Calculated properties

optB88-vdW//r2SCAN+rVV10 predicts that the reaction [C6H5N]H* + SiH(NMe2)3 → [C6H5N]SiH(NMe2)2* + HNMe2 (SiH(NMe2)3 = tris(dimethylamino)silane) at a full inhibitor layer of aniline (bound by aniline → C6H6N* + ½ H2; 2.7 per nm²) on bare W(110) (1.48 nm² cell) (remark: not checked against measurements) has a transition-state energy (relative to the separated reactants) of 1.03 eV, an activation barrier (from the adsorbed state) of 2.03 eV, a reaction energy (from the separated reactants to the adsorbed products) of -0.35 eV and a reaction energy (from the separated reactants to the separated products) of 0.14 eV.
r2SCAN+rVV10 gives H2 adsorbed on amorphous Ta2O5 surface with an OH density of 4.7 nm⁻² and chemisorbed O-MoO2(acac)* formed when MoO2(acac)2 reacts at O-H* and releases Hacac (1.27 nm² cell) (remark: one patch of a glass that a learned potential made; the precursor's own reaction is doubtful; the reference surface relaxed to a lower form; the slab has a lower form) a change in the cell's dipole moment on adsorption (positive if its positive end points outward) of 0.01 e Å, a zero-point correction to the adsorption energy of 0.07 eV and a harmonic entropy of adsorption (250 °C, 1 bar) of -82 J/(mol K).
transition-state theory on optB88-vdW//r2SCAN+rVV10 predicts that tetrakis(dimethylamido)hafnium adsorbed on a full inhibitor layer of 1,2,4-triazole (bound by triazole + OH* → C2H2N3* + H2O; 4.2 per nm²), less one molecule per cell, on a-HfO2 with a surface OH coverage of 6.7 per nm² (1.19 nm² cell) (remark: not checked against measurements; one patch of a glass that a learned potential made; with estimated vibrations) has a log10 of the rate constant of molecular desorption in s⁻¹ (150 °C) of 9.4 and a log10 of the rate constant of molecular desorption in s⁻¹ (250 °C) of 12.3.
r2SCAN+rVV10 gives the reaction HfCp(NMe2)3 → C11H22HfN3* + H* (by C-H scission, on the surface's metal atoms; HfCp(NMe2)3 = (cyclopentadienyl)tris(dimethylamido)hafnium) on Ru(0001) surface covered by a quarter monolayer of oxygen on hcp sites in a (2×2) pattern (1.01 nm² cell) (remark: crowded by its periodic images) a Bader charge of the reacting Ru atom at the transition state of 0.12 e, a Bader charge of the reacting C atom at the transition state of -0.36 e and a Bader charge of the reacting H atom at the transition state of -0.01 e.
r2SCAN+rVV10 gives the reaction Ru(EtCp)2 → C14H17Ru* + H* (by C-H scission; Ru(EtCp)2 = bis(ethylcyclopentadienyl)ruthenium) at a full inhibitor layer of butylphosphonic acid (bound by BuPO3H2 + OH* → PC4H10O3* + H2O; 3.8 per nm²) on non-crystalline RuO2 skin on Ru(0001) carrying 3.8 OH groups per nm² (native oxide of ruthenium, modelled) (1.57 nm² cell) (remark: one patch of a glass that a learned potential made) a Bader charge of the reacting Ru atom at the transition state of 1.45 e, a Bader charge of the reacting O atom at the transition state of -0.98 e, a Bader charge of the reacting C atom at the transition state of -0.20 e and a Bader charge of the reacting H atom at the transition state of 0.30 e.
transition-state theory on ωB97M-V//r2SCAN+rVV10 predicts that the reaction O-H* + Ru(EtCp)2 → O-Ru(EtCp)* + EtCpH (Ru(EtCp)2 = bis(ethylcyclopentadienyl)ruthenium) at a full inhibitor layer of (dimethylamino)dimethyl(3,3,3-trifluoropropyl)silane (bound by SiMe2(C2H4CF3)(NMe2) + H* → SiC5H10F3* + C2H7N; 2.1 per nm²) on amorphous SiO2 with 4.1 OH per nm² (1.45 nm² cell, gas at 10 Pa) (remark: not checked against measurements; one patch of a glass that a learned potential made; the separated products may be too high; the slab has a lower form; with estimated vibrations) has a Arrhenius activation energy of desorption of the gaseous product (250 °C) of 0.90 eV and a log10 of the rate constant of desorption of the gaseous product in s⁻¹ (250 °C) of 11.8.
rev-vdW-DF2//r2SCAN+rVV10 gives the reaction Ru(chd)(CO)2* + H2 → RuH(chd)(CO)2* + H* (with that H on an atom that held the fragment) on amorphous MoO3 with 4.1 OH per nm² (a model of molybdenum's native oxide), carrying the product of Ru(chd)(CO)3 → Ru(chd)(CO)2* + CO (1.46 nm² cell) (remark: not checked against measurements; a spin crossing wasn't calculated; one patch of a glass that a learned potential made; the precursor's own reaction is doubtful) an activation barrier (from the adsorbed state) of 0.93 eV and a transition-state energy (relative to the separated reactants) of 0.89 eV.
transition-state theory on HSE06-D3(BJ)//r2SCAN+rVV10 predicts that (cyclopentadienyl)indium adsorbed on a full inhibitor layer of aniline (bound by aniline + OH* → C6H6N* + H2O; 4.5 per nm²), less one molecule per cell, on a-Al2O3 with a surface OH coverage of 7.2 per nm² (1.11 nm² cell, gas at 10 Pa) (remark: not checked against measurements; one patch of a glass that a learned potential made; the slab has a lower form; with estimated vibrations) has a log10 of the equilibrium fractional coverage by the intact molecule, ignoring reactions (250 °C) of -8.3.